Calculated properties

At the r2SCAN+rVV10 level, the reaction O(g) → O(surface) on rearranged bare-surface C54-TiSi2(001) with 5.1 O atoms per nm² adsorbed (1.57 nm² slab cell) (remark: not checked against measurements; a rebuilt layer, which a real surface needn't reach) shows an integral reaction energy at this coverage, averaged from zero coverage of -7.06 eV.

At the ωB97X-D3(BJ) level, the pre-reaction complex for the gas-phase abstraction reaction Ta(CH3)3Cl2 + Cl → Ta(CH2)(CH3)2Cl2 + HCl (S = 1/2) shows a net unpaired spin population on the atoms from the first reactant of 0.50.

According to HSE06+D3(BJ)//r2SCAN+rVV10, a 4-atom Ir cluster on hydroxylated α-Al2O3(0001), with 15.3 bridging OH per nm² (most stable configuration found, no reaction with the surface) (remark: the same calculation in r2SCAN+rVV10 missed its lab check; the intact adatom is only metastable) has an energy per atom to break the cluster up completely into isolated adatoms on the surface of 2.24 eV.

At the RPBE on r2SCAN geometries level, Ga diffusion via vacancies in IrSi (Pnma, orthorhombic) (replacing silicon, paired with a silicon vacancy, b the shortest and c the longest axis) (remark: not checked against measurements) shows a solute–vacancy binding energy (positive = attractive) of 0.15 eV.